## rhombohedral CaF6Sn (R-3), H_i defect, at the defect's most favorable μ limit
r²SCAN with HSE06 band edges results
formation energy (EF = Eg/2): 0.35 eV

## Cd0.5Zn0.5S (P63mc), random alloy
HSE06 results
calculated bandgap: 2.7 eV

## Zr2Co2In (P4/mbm), (201) surface, ending in Co over Zr
r2SCAN results
displacement of surface cobalt atoms away from the middle of the slab: -0.16 Å

## trigonal CaCo2F6 (P-31m), (10-11) surface, F-terminated, with F and Co beneath, from the bulk band edges
r²SCAN+U results
EA: 3.0 eV

## triclinic S3SiTl2 (P-1), H_i defect
DD-RSH-CAM results
(-/+) defect level above the top of the valence band: 1.69 eV
(-/+) defect level below the bottom of the conduction band: 1.23 eV

## chalcopyrite BeP2Sn, Sn_P defect
r²SCAN with HSE06 band edges results
ZPL energy for hole capture by the -1 charge state: 0.91 eV
E_rel (h⁺ capture at q = -1): 0.17 eV
average phonon energy ⟨ħω⟩ for hole trapping at a defect of charge -1: 53 meV
lower-bound estimate of the Huang–Rhys parameter S for hole trapping in charge state -1: 3.2
classical barrier for nonradiative hole capture in charge state -1: 0.84 eV
Eem (radiative h⁺ capture, initial charge -1): 0.75 eV

## hexagonal platinum disulfide (P63mc)
r²SCAN+rVV10 results
energy of exfoliation: 21.0 meV Å⁻²
exfoliation energy: 76 meV/atom
single-layer ionization energy (IE): 6.68 eV

## Co0.5Ru0.5Ga (Pm-3m), random alloy
r2SCAN results
ΔEf: -0.3 eV atom⁻¹

## orthorhombic GaInS3 (Cmc21), N_S defect, Wyck. 4a, frac. coords. 0 0.28 0.24
r²SCAN+rVV10 with HSE06 band edges results
E_ZPL (electron capture, initial charge 0): 1.96 eV
relaxation energy E_rel (electron capture, initial charge 0): 0.41 eV
average vibrational quantum for electron capture by a centre of charge 0: 31 meV
lower-bound Huang-Rhys factor for capture of an electron by the defect with charge 0: 13.0
classical energy barrier to non-radiative electron capture by the defect in charge state 0: 1.48 eV
Eem (radiative e⁻ capture, initial charge 0): 1.55 eV

## BN, Co migration by the interstitial mechanism, zinc-blende, charge 0, unpaired electrons: 1
r2SCAN results
remark: this method missed its lab check
migration barrier in all three dimensions: 0.86 eV

## orthorhombic lead selenide (Cmcm), Pb and Se on each other's sites, charge: 0
r²SCAN+rVV10 results
antisite pair formation energy (nearby sites): 3.59 eV

## hexagonal BaCu2Sr (P63mc)
r²SCAN+rVV10 results
V/N: 33 Å³ per atom

## rhombohedral Cu3Mg2Ni (R-3m), (0001) surface, terminated by 3 Cu, with Mg beneath
r2SCAN results
workfunction: 4.5 eV

## triclinic Br8Hg2KRu (P-1)
r²SCAN+rVV10 results
V/N: 30 Å³ per atom

## CoNi2 (Immm), Ni migration by the vacancy mechanism, path: the easiest that leads in all three directions
r²SCAN on a learned potential's paths results
migration barrier Em for 3D percolation: 1.28 eV

## MgHfRhIr (F-43m), (111) surface, ending in half a plane of Rh over Hf
r2SCAN results
workfunction: 3.9 eV

## wurtzite gallium nitride, nearest-neighbor C_Ga–As_N pair
HSE06 results
remark: As_N–C_Ga(+5) may not be converged; As_N–C_Ga can rearrange into a lower defect
total magnetization for charge state q = +5: 0 Bohr magnetons

## triclinic PS2ScSe2 (P-1)
r²SCAN+rVV10 results
out-of-plane distance between a layer's outermost nuclei: 5.29 Å
d_interlayer (bulk): 6.86 Å
minimum interatomic separation between neighbouring layers: 3.64 Å

## β-K2SO4-type barium orthosilicate, Si_i defect
HSE06 results
(-/0) defect level above the top of the valence band: 4.37 eV
(-/0) defect level below the bottom of the conduction band: 2.05 eV
(2-/-) defect level above the top of the valence band: 4.67 eV
(2-/-) defect level below the bottom of the conduction band: 1.75 eV

## tetragonal MgO6RhSr2 (I4/m), (001) surface, MgRhO4-terminated, with Sr2O2 beneath, from the bulk band edges
r2SCAN results
EA: 5.5 eV

## β-tin tetraborate, Sn_i defect
r²SCAN with HSE06 band edges results
remark: further charges may be stable
no. of unpaired electrons for defect charge +4: 0.00
no. of unpaired electrons for defect charge +2: 0.00
no. of unpaired electrons for defect charge +1: 1
no. of unpaired electrons for defect charge 0: 0.00

## MgMnSi2O6 (C2/c), (001) surface, ending in O over O and SiO, from the bulk band edges
HSE06 results
EA: 1.8 eV

## V1.5Cr0.5O3 (C2/c), random alloy
HSE06 results
calculated bandgap: 2.4 eV

## rhombohedral bismuth telluride (R-3m), self-trapped electron
r²SCAN+rVV10 results
remark: no self-trapped carrier was found
EST: 0.00 eV

## defect chalcopyrite zinc aluminum selenide, F_Se defect
r²SCAN with HSE06 band edges results
remark: further charges may be stable
(-/+) defect level above the top of the valence band: 2.42 eV
(-/+) defect level below the bottom of the conduction band: 0.88 eV

## trigonal AgAlF6Zn (P-31c), Zn_Ag defect, at the defect's most favorable μ limit
r²SCAN with HSE06 band edges results
formation energy (EF = Eg/2): 2.17 eV

## orthorhombic lanthanum rhodate (Pnma), Cl_O defect, on the 8d position, fractional coordinates 0.2, 0.55, 0.7
r²SCAN with HSE06 band edges results
remark: further charges may be stable
no. of unpaired electrons for defect charge +1: 0.00
no. of unpaired electrons for defect charge 0: 1

## orthorhombic AlCa3P3 (Pnma), self-trapped electron
r2SCAN results
remark: no self-trapped carrier was found
EST: 0.00 eV

## Tutton salt Cs2Fe(SO4)2·6H2O, (010) surface, O-terminated, with OH beneath
r²SCAN+U results
sphere-integrated magnetic moment of the topmost iron atoms: 3.51 Bohr magnetons

## triclinic magnesium pyrovanadate, Mg_i defect, at the defect's most favorable μ limit
r²SCAN with HSE06 band edges results
remark: further charges may be stable
formation energy (EF = Eg/2): 0.36 eV

## andalusite (Al2O5Si), Mn_Al defect, Wyckoff position 4e at (0, 0, 0.24)
HSE06 results
remark: further charges may be stable
(0/+) defect level above the top of the valence band: 1.40 eV
(0/+) defect level below the bottom of the conduction band: 5.43 eV
(-/0) defect level above the top of the valence band: 4.07 eV
(-/0) defect level below the bottom of the conduction band: 2.75 eV

## tetragonal BaCrF4 (I4/mcm), (001) surface, terminated by a half layer of Cr, with 2 F beneath
r²SCAN+U results
calculated surface bandgap Eg: 3.19 eV